Calculated properties

InGaZnO4 (amorphous), O atom (bonded to 1 In, 1 Ga and 1 Zn; 2.47 Å from the defect) at interstitial H (charge -1; as a hydroxyl; nearest metals Zn at 2.4 Å, Zn at 2.5 Å, In at 2.6 Å, Zn at 3.0 Å and Ga at 3.4 Å); HSE06 on r2SCAN geometries (remark: such values missed their lab check; a learned potential made the glass; metals trap two of the electrons, and in HSE06 such forms are almost never as stable as charge +1); ¹⁷O quadrupole coupling C_Q (eQV_zz/h): 4.66 MHz
amorphous GaZnO_x (Ga/Zn = 5/1), O atom (bonded to 3 Ga; 2.40 Å from the defect) at an O vacancy (charge +2; the missing O was bonded to 3 Ga and 1 Zn; nearest metals Ga at 1.9 Å, Zn at 2.4 Å, Ga at 2.4 Å, Ga at 2.5 Å and Ga at 3.2 Å); DFT (r2SCAN) (remark: such values missed their lab check; a learned potential made the glass); ¹⁷O quadrupole coupling C_Q (eQV_zz/h): 6.54 MHz; asymmetry parameter η of the electric field gradient tensor: 0.19
amorphous 2:1:1 indium-gallium-zinc oxide, O atom (bonded to 2 In and 1 Ga; 3.56 Å from the defect) at an O vacancy holding two H (charge 0; as two H on metals; the missing O was bonded to 4 In; nearest metals In at 1.9 Å, In at 2.4 Å, In at 2.6 Å, In at 3.5 Å and In at 3.6 Å); HSE06 on r2SCAN geometries (remark: such values missed their lab check; a learned potential made the glass; includes a lasting rearrangement of the glass); ¹⁷O quadrupole coupling C_Q (eQV_zz/h): 4.98 MHz
amorphous 2:2:1 indium-gallium-zinc oxide, O atom (bonded to 2 In and 1 Ga; 3.82 Å from the defect) at interstitial H (charge -1; as a hydroxyl; nearest metals Ga at 2.7 Å, In at 2.7 Å, In at 2.8 Å, In at 2.9 Å and In at 3.1 Å); HSE06 on r2SCAN geometries (remark: such values missed their lab check; a learned potential made the glass; metals trap two of the electrons, and in HSE06 such forms are almost never as stable as charge +1); ¹⁷O quadrupole coupling C_Q (eQV_zz/h): 3.76 MHz
amorphous 5:1:3 indium-gallium-zinc oxide, O atom (bonded to 2 In and 2 Zn; 3.32 Å from the defect) at an O vacancy (charge +2; the missing O was bonded to 1 Ga and 2 Zn; nearest metals Zn at 2.4 Å, Ga at 2.5 Å, Zn at 2.7 Å, Zn at 3.0 Å and Zn at 3.4 Å); LAK on r2SCAN geometries (remark: such values missed their lab check; a learned potential made the glass; includes a lasting rearrangement of the glass); ¹⁷O quadrupole coupling C_Q (eQV_zz/h): -2.27 MHz
amorphous 4:2:3 indium-gallium-zinc oxide, O atom (neighbours Zn at 2.00 Å (which has 4 O), In at 2.09 Å (5 O), In at 2.20 Å (5 O), In at 2.45 Å (6 O); 2.23 Å from the defect) at an O vacancy (charge +2; the missing O was bonded to 2 In, 1 Ga and 1 Zn; nearest metals Zn at 2.0 Å, In at 2.3 Å, In at 2.4 Å, Ga at 2.5 Å and Ga at 2.7 Å); HSE06 on r2SCAN geometries (remark: such values missed their lab check; a learned potential made the glass); ¹⁷O quadrupole coupling C_Q (eQV_zz/h): 3.10 MHz; asymmetry parameter η of the electric field gradient tensor: 0.61
amorphous 1:1:2 indium-gallium-zinc oxide, O atom (bonded to 1 In and 2 Ga at 1.81 to 2.38 Å), non-defective cell, melt-quench realization 2; r2SCAN with semicore states (remark: such values missed their lab check; a learned potential made the glass); ¹⁷O quadrupole coupling C_Q (eQV_zz/h): 4.56 MHz
amorphous In-Zn oxide (In:Zn = 5:1), O atom (bonded to 3 In and 1 Zn; 2.88 Å from the defect) at interstitial H (charge +1; as a hydroxyl; nearest metals Zn at 2.2 Å, In at 2.5 Å, In at 2.5 Å, Zn at 2.7 Å and In at 2.8 Å); LAK on r2SCAN geometries (remark: such values missed their lab check; a learned potential made the glass); ¹⁷O quadrupole coupling C_Q (eQV_zz/h): 4.63 MHz
amorphous In-Ga-Zn oxide (In:Ga:Zn = 10:1:1), O atom (bonded to 3 In; 3.51 Å from the defect) at interstitial H (charge -1; as a hydroxyl; nearest metals In at 2.6 Å, Ga at 2.7 Å, In at 2.7 Å, In at 2.7 Å and In at 2.8 Å); DFT (r2SCAN) (remark: such values missed their lab check; a learned potential made the glass; it may ionize in a larger cell; metals trap two of the electrons, and in HSE06 such forms are almost never as stable as charge +1); ¹⁷O quadrupole coupling C_Q (eQV_zz/h): 4.95 MHz; asymmetry parameter η of the electric field gradient tensor: 0.54
amorphous In-Ga-Zn oxide (In:Ga:Zn = 2:1:3), O atom (bonded to 2 Ga and 2 Zn; 2.80 Å from the defect) at interstitial H (charge +1; as a hydroxyl; nearest metals Zn at 2.3 Å, In at 2.3 Å, Zn at 2.4 Å, Ga at 2.7 Å and Zn at 3.0 Å); DFT (r2SCAN) (remark: such values missed their lab check; a learned potential made the glass); ¹⁷O quadrupole coupling C_Q (eQV_zz/h): 2.33 MHz; asymmetry parameter η of the electric field gradient tensor: 0.50
amorphous GaZnO_x (Ga/Zn = 1/2), O atom (bonded to 1 Ga and 3 Zn; 3.59 Å from the defect) at an O vacancy holding two H (charge +2; as one H on metal and a hydroxyl; the missing O was bonded to 1 Ga and 3 Zn; nearest metals Ga at 1.9 Å, Zn at 1.9 Å, Zn at 2.1 Å, Zn at 2.8 Å and Zn at 3.3 Å); DFT (r2SCAN) (remark: such values missed their lab check; a learned potential made the glass); ¹⁷O quadrupole coupling C_Q (eQV_zz/h): -2.18 MHz; asymmetry parameter η of the electric field gradient tensor: 0.66
amorphous In-Ga-Zn oxide (In:Ga:Zn = 1:3:6), O atom (bonded to 1 Ga and 2 Zn at 1.81 to 1.97 Å), defect-free, quenched sample 3; HSE06 on r2SCAN geometries (remark: such values missed their lab check; a learned potential made the glass); ¹⁷O quadrupole coupling C_Q (eQV_zz/h): 5.51 MHz